formula	symmetry	theory	result
Al2Au3Sr	Cmcm, #63	r2SCAN meta-GGA	Au 5d electron count per atom (filled states) 9.7; normalized first moment of the occupied Au 5d projected density of states about EF -5.20 eV; Al 3p electron count per atom (filled states) 2.7; normalized first moment of the occupied Al 3p projected density of states about EF -3.68 eV
scacchite (MnCl2)	R-3m	r²SCAN+U+rVV10	energy separation to the next valence band of the same spin 0.00 eV
Ba2Cu3VS6	C2/c	r2SCAN meta-GGA	shear modulus 17.5 GPa; elastic modulus (E) 46.1 GPa; Poisson's ratio ν 0.32; density ρ 4.46 g/cm^3; bulk modulus (K) 39.4 GPa; universal elastic anisotropy (AU) 0.38
CoLa2Sr	R3m, #160	r2SCAN meta-GGA	cell volume per atom 36.8 Å^3/atom
In2PdMg	Cmcm, #63	r2SCAN meta-GGA	L* 84; CIELAB a* 0.00; b* value -2; metric chroma C*ab 2
MgB12H12	Cc	r²SCAN+rVV10	intralayer electron effective mass 1.5 mₑ; m*_DOS (electrons) 3.0 mₑ; effective density of states in the conduction band at 300 K 1.3e+20 per cm³; energy separation between the two lowest conduction bands 0.00 eV; effective hole mass 2.4 mₑ; hole effective mass parallel to the layers 2.5 mₑ
Ru3V2Ge	Cmmm, #65	r2SCAN meta-GGA	free-carrier plasma frequency 2.71 eV; root mean square (RMS) electron velocity on the Fermi surface 2.88 ×10⁵ m/s; product of electrical resistivity ρ and carrier mean free path λ 20.1 ×10⁻¹⁶ Ω m²; minimum plasma frequency 2.15 eV; max. plasma freq. 3.24 eV; ρ0λ along the best axis 14.3 ×10⁻¹⁶ Ω m²
Ti2VAu	P42/mmc	r2SCAN meta-GGA	density of states at the Fermi level with spin-orbit coupling 0.71 per eV per atom
CoTi2O10P2	P21/c, #14	r²SCAN+U	valence band effective density of states Nv at 300 K 5.7e+20 per cm³; energy separation to the next valence band of the same spin 0.00 eV; E_VBM − E_VBM(opposite spin) 0.18 eV
Pd2Mg3Y	P6/mmm, #191	r2SCAN meta-GGA	interband part of Im ε(ω) at a photon energy of 0.5 eV 75; interband part of Im ε(ω) at a photon energy of 0.75 eV 45; interband part of Im ε(ω) at a photon energy of 1 eV 31; interband part of Im ε(ω) at a photon energy of 1.25 eV 27; interband part of Im ε(ω) at a photon energy of 1.5 eV 16; interband part of Im ε(ω) at a photon energy of 2 eV 6.7
Rh5TiSc4	P4/mmm, #123	r2SCAN meta-GGA	Ti–Rh nearest-neighbor distance 2.68 Å; Sc–Rh nearest-neighbor distance 2.76 Å
Ta4Fe3	P6/mmm	r2SCAN meta-GGA	shear modulus 106 GPa; elastic modulus (E) 270 GPa; Poisson's ratio ν 0.27; density ρ 14.1 g/cm^3; bulk modulus (K) 199 GPa; universal elastic anisotropy (AU) 0.37